DFT results

| formula | space group | theory | resistivity at 300 K of a square wire 8 nm wide in r2SCAN [μΩ cm] |
|---|---|---|---|
| Al3 Fe1 Si2 | I4cm, No. 108 | DFT (r2SCAN) | 71.8 |
| Ta2AlC MAX phase | P63/mmc | DFT (r2SCAN) | 18.1 |